crystal; system; theory; remark; E_ads of the molecule (negative = bound) [eV]
a-SiO2 (4.1 OH/nm²); methanethiol adsorbed, in-plane cell area 1.45 nm²; optB88-vdW//r²SCAN+rVV10; "not checked against measurements; one patch of a glass that a learned potential made; the slab has a lower form"; -0.79